First-principles data

[DFT (PBEsol)] Mo_5 on clean monoclinic WO₃(001), before reaction with the surface (remark: the same calculation in r2SCAN+rVV10 missed its lab check; the flat form isn't level): total energy difference, heaped or upright configuration minus flat-lying configuration = -1.00 eV
[rev-vdW-DF2] Co_6 on hydroxylated monoclinic HfO₂(-111), terminal OH density 2.3 nm⁻², bridging OH density 2.3 nm⁻², before reaction with the surface (remark: the same calculation in r2SCAN+rVV10 missed its lab check; rests on an intact structure that is metastable against reacting with the surface): total energy difference, heaped or upright configuration minus flat-lying configuration = -0.69 eV
[HSE06+D3(BJ)//r2SCAN+rVV10] 2-atom Mn cluster on the β-Si₃N₄(10-10) surface terminated by 4.5 NH₂ and 4.5 NH per nm², before reaction with the surface (remark: the same calculation in r2SCAN+rVV10 missed its lab check; may include a change of the surface itself): total energy difference, heaped or upright configuration minus flat-lying configuration = 0.26 eV
[r2SCAN+rVV10] Au2 supported on trimethylsilylated α-cristobalite SiO₂(101) with OSiMe3 and OH surface densities of 2.4 and 2.4 nm⁻², respectively, before reaction with the surface (remark: this method missed its lab check; may include a change of the surface itself; an atom lies within the surface): total energy difference, heaped or upright configuration minus flat-lying configuration = 0.42 eV
[r2SCAN+rVV10] 1T-PtSe₂-monolayer-supported Sn4 cluster, before reaction with the surface (remark: this method missed its lab check; the program warned about an electronic state): total energy difference, heaped or upright configuration minus flat-lying configuration = 0.42 eV